With r2SCAN shifted to the HSE06 gap, we obtain for half-Heusler ZrNiSn (F-43m) a direct absorption at 589 nm of 46 per μm and an efficiency of an ideal solar cell 0.5 μm thick by direct absorption of 10.5 %.
Calculations on cubic Pb2MnWO6 (lead manganese tungstate) (Fm-3m, cubic) with r2SCAN+U shifted to the HSE06 gap yield a direct absorption at 589 nm of 0.00 per μm and an efficiency of an ideal solar cell 0.5 μm thick by direct absorption of 6.8 %.
Calculations on cubic Tl2BiNpO6 (Fm-3m, cubic) with r2SCAN shifted to the HSE06 gap yield a direct absorption at 589 nm of 10 per μm and an efficiency of an ideal solar cell 0.5 μm thick by direct absorption of 19.8 %.
With r2SCAN shifted to the HSE06 gap, we obtain for cubic Sr2MgIrO6 (Fm-3m, cubic) a direct absorption at 589 nm of 0.80 per μm and an efficiency of an ideal solar cell 0.5 μm thick by direct absorption of 14.5 %.
With r2SCAN shifted to the HSE06 gap with spin–orbit coupling, we obtain for antiperovskite Ca3BiN (Pm-3m, cubic) a direct absorption at 589 nm of 12 per μm and an efficiency of an ideal solar cell 0.5 μm thick by direct absorption of 22.9 %.
Calculations on cubic Rb2CuSbCl6 (Fm-3m, cubic) with r2SCAN+rVV10 shifted to the HSE06 gap yield a direct absorption at 589 nm of 0.00 per μm and an efficiency of an ideal solar cell 0.5 μm thick by direct absorption of 3.2 %.
Calculations on half-Heusler ScRhTe with r2SCAN shifted to the HSE06 gap yield a direct absorption at 589 nm of 23 per μm and an efficiency of an ideal solar cell 0.5 μm thick by direct absorption of 30.7 %.
With r2SCAN shifted to the HSE06 gap, we obtain for cubic MgV4S8 (F-43m, cubic) a direct absorption at 589 nm of 32 per μm and an efficiency of an ideal solar cell 0.5 μm thick by direct absorption of 29.7 %.
Calculations on zinc-blende CoO (F-43m) with r2SCAN+U shifted to the HSE06 gap yield a direct absorption at 589 nm of 0.00 per μm and an efficiency of an ideal solar cell 0.5 μm thick by direct absorption of 4.7 %.
With r2SCAN shifted to the HSE06 gap, we obtain for cubic CuCo4InSe8 (F-43m, cubic) a direct absorption at 589 nm of 28 per μm and an efficiency of an ideal solar cell 0.5 μm thick by direct absorption of 13.0 %.
With r2SCAN+rVV10 shifted to the HSE06 gap, we obtain for cubic K2CuRhBr6 (Fm-3m, cubic) a direct absorption at 589 nm of 2.7 per μm and an efficiency of an ideal solar cell 0.5 μm thick by direct absorption of 10.7 %.
Calculations on Ba2NpTiS6 (Fm-3m) with r2SCAN+rVV10 shifted to the HSE06 gap yield a direct absorption at 589 nm of 17 per μm and an efficiency of an ideal solar cell 0.5 μm thick by direct absorption of 31.2 %.